Simulation summary

MnFe (P4/mmm), (110) surface, 6.9 Å film by MEAM (force field) -> surface energy γ 1.93 J/m²
CaGa2 (P63/mmc), (11-20) surface, 9.0 Å film by PET-OMat-S (machine-learned potential) -> surface energy γ 0.90 J/m²
ordered NiSi0.5Ge0.5 (Pmc21), (010) surface, 17.0-Å-thick slab by MACE-MPA-0 (machine-learned potential) -> surface energy γ 1.86 J/m²
Na2ZnHfO4 (C2/m), (010) surface, 6.3-Å-thick slab by PBEsol -> surface energy γ 1.30 J/m²
rock-salt strontia, (001) surface, 12.8-Å-thick slab by PBEsol -> surface energy γ 0.57 J/m²
ordered Ga0.2Al0.8As (R3m), (11-20) surface, 6.1-Å-thick slab by PBE -> surface energy γ 0.72 J/m²
MnCoGe (P63/mmc), (11-20) surface, 4.0-Å-thick slab by PBEsol -> surface energy γ 1.87 J/m²
wurtzite MgO (P63mc), (10-10) surface, 5.7 Å film by MS2 (remark: doubtful: it includes the strain energy of another functional's geometry) -> surface energy γ 1.42 J/m²; vs lab value: MgO (phase not stated): surface energy 1.2 J/m² (single crystal, effective cleavage initiation energy, approximate mean, precracked and tested at 77 K, double-cantilever beam cleavage)
La3Ga (Pm-3m), (111) surface, 5.7 Å film by MACE-MPA-0 (machine-learned potential) -> surface energy γ 0.58 J/m²
dinickel boride (I4/mcm), (100) surface, 9.9-Å-thick slab by LDA (remark: doubtful: it includes the strain energy of another functional's geometry) -> surface energy γ 3.30 J/m²
Cu2NiSn (Pmn21), (100) surface, 6.4 Å film by PBE (remark: doubtful: it includes the strain energy of another functional's geometry) -> surface energy γ 1.15 J/m²
ThCr2Si2-type YIr2Si2, (100) surface, 6.0-Å-thick slab by r2SCAN -> surface energy γ 2.25 J/m²
alpha-quartz silicon dioxide, (0001) surface, 10.9-Å-thick slab by PBEsol -> surface energy γ 2.40 J/m²; vs lab value: SiO2 (quartz, P3121): mean surface energy 0.78 J/m² (powder)
KAgTe (P4/nmm), (100) surface, 11.8-Å-thick slab by PBE+D3(BJ) (remark: doubtful: it includes the strain energy of another functional's geometry) -> surface energy γ 0.49 J/m²
rock-salt zinc(II) oxide, (001) surface, 4.3-Å-thick slab by PBEsol -> surface energy γ 0.75 J/m²
Cd2ZnTe3 (P3m1), (11-20) surface, 4.6 Å film by rev-vdW-DF2 (remark: doubtful: it includes the strain energy of another functional's geometry) -> surface energy γ 0.28 J/m²